crystal	symmetry	case	functional	density of states within about 0.4 eV of the Fermi level [states/eV per atom]
trigonal Al5 Ni1 Sc3	P31m	neutral antisite Sc on the Al sublattice (6-fold site), 27-atom cell	HSE06	0.321